First-principles data

A (100)-oriented surface of Al₂ScLi₃C₃ in Imm2 was studied in r²SCAN, where its IP equals 3.2 eV.

Within r2SCAN+U+rVV10, a (100)-oriented surface of CuPd(HCO₃)(NO₃)₃ in P2₁ is found to have an IP of 6.8 eV.

Within r2SCAN+rVV10, a (100)-oriented surface of Hf₂YO₅Cl in P2₁/c is found to have an IP of 6.7 eV.

A (112)-oriented surface of ZnCuLiTe₂ in P4̄m2 was studied in r²SCAN, where its IP equals 4.4 eV.

A (100)-oriented surface of HgBaS₂ in Pa3̄ was studied in r2SCAN+rVV10, where its IP equals 5.7 eV.

Within r²SCAN, the (0001) surface of K4Bi3SbO12 in R-3 is found to have an IP of 4.5 eV.

A (001)-oriented surface of TaKN₂ in P4/nmm was studied in r2SCAN+rVV10, where its IP equals 3.0 eV.

A (0001)-oriented surface of Al₂CuO₄H in R3̄m was studied in r2SCAN+U, where its IP equals 4.3 eV.

A (0001)-oriented surface of AuMg₂O₂Cl in R3̄m was studied in r²SCAN, where its IP equals 6.3 eV.

The (110) surface of InGaAs2 in Pmn21 was studied in r2SCAN+rVV10, where its IP equals 5.1 eV.

The (11-20) surface of Sr3AgAsO6 in R-3c was studied in r²SCAN, where its IP equals 3.0 eV.

The (40-41) surface of Zr8O3N9 in R-3 was studied in r²SCAN, where its IP equals 5.2 eV.